{"compound": "Ga2Al2BP5", "space_group": "R3m", "method": "PET-OMAD-S (machine-learned potential)", "bulk modulus K [GPa]": 89}
{"compound": "ZrAuIn", "space_group": "#194", "method": "PBEsol", "bulk modulus K [GPa]": 125}
{"compound": "HfAlSe", "space_group": "#129", "method": "HSE06", "bulk modulus K [GPa]": 113}
{"compound": "IrRh2P3I5Cl", "space_group": "Cm", "method": "rVV10", "bulk modulus K [GPa]": 41}
{"compound": "ZnIn2S2TeSe", "space_group": "#1", "method": "PBEsol", "bulk modulus K [GPa]": 35}
{"compound": "WInO4", "space_group": "C2/m", "method": "PBEsol", "bulk modulus K [GPa]": 207}
{"compound": "AuAg2In", "space_group": "#47", "method": "PET-MAD-S 1.6 (machine-learned potential)", "bulk modulus K [GPa]": 79}
{"compound": "MgCuAl", "space_group": "#74", "method": "EAM (force field)", "bulk modulus K [GPa]": 84}
{"compound": "ordered Ca2BO3Br0.5Cl0.5", "space_group": "#156", "method": "PBEsol", "bulk modulus K [GPa]": 65}
{"compound": "Ni2GaSi", "space_group": "#123", "method": "PBEsol", "bulk modulus K [GPa]": 177}
{"compound": "ordered Mg0.25Cd0.25Zn0.5Te", "space_group": "#8", "method": "PBEsol", "bulk modulus K [GPa]": 44}
{"compound": "W2Cr3Fe", "space_group": "#38", "method": "PBEsol", "bulk modulus K [GPa]": 276}
{"compound": "IrPtSi2", "space_group": "#31", "method": "PBEsol", "bulk modulus K [GPa]": 222}
{"compound": "CsRbLi2HfSe4", "space_group": "#3", "method": "PET-MAD-S 1.6 (machine-learned potential)", "bulk modulus K [GPa]": 18}
{"compound": "MgAgP", "space_group": "P4/nmm", "method": "HSE06", "bulk modulus K [GPa]": 83}
{"compound": "Ti4AgZn", "space_group": "#123", "method": "PBEsol", "bulk modulus K [GPa]": 125}
{"compound": "Ca2Cu3", "space_group": "P-3m1", "method": "HISS", "bulk modulus K [GPa]": 33}
{"compound": "MoNb3C2N2", "space_group": "#123", "method": "PET-OMat-S (machine-learned potential)", "bulk modulus K [GPa]": 301}
{"compound": "Zr4AuCu", "space_group": "#65", "method": "MACE-MPA-0 (machine-learned potential)", "bulk modulus K [GPa]": 118}
{"compound": "ZrMo3S5Te3", "space_group": "#156", "method": "HSE06+D3(BJ)", "bulk modulus K [GPa]": 67}
{"compound": "RbAuS", "space_group": "#187", "method": "MACE-MPA-0 (machine-learned potential)", "bulk modulus K [GPa]": 35}
{"compound": "RbCd4P2Sb", "space_group": "#166", "method": "MACE-MPA-0 (machine-learned potential)", "bulk modulus K [GPa]": 34}
{"compound": "Al2B2P3As", "space_group": "#156", "method": "BEEF-vdW", "bulk modulus K [GPa]": 96}
{"compound": "La2CuPS5", "space_group": "Ima2", "method": "PBEsol", "bulk modulus K [GPa]": 69}